non-crystalline InGaZnO₄, In atom (neighbours O at 2.15, 2.18, 2.18, 2.26 and 2.30 Å; H at 1.89 Å; nearest metal Ga at 3.02 Å; 1.89 Å from the defect) at interstitial H (charge -1; as H on metal; nearest metals In at 1.9 Å, In at 1.9 Å, Ga at 2.8 Å, Ga at 2.8 Å and Zn at 3.2 Å)
functional: r2SCAN ΔSCF
remark: not checked against measurements; a learned potential made the glass; usually not the lowest form at this charge; includes a lasting rearrangement of the glass; without the cell's charged background, about 0.2 eV higher per unit of positive charge
core-level In 3d binding-energy shift (relative to its element's mean in the defect-free film): 0.07 eV

free-standing (011) slab of polar orthorhombic (Pca21) HfO₂ with 8 cation layers, polar c axis, coverage of 2 H₂O per 37 Å² on each face
functional: LDA on r2SCAN+rVV10 geometries
remark: not checked against measurements
energy of the crystal that it was cut from relative to the bulk monoclinic (P21/c) phase: 48.6 meV per cation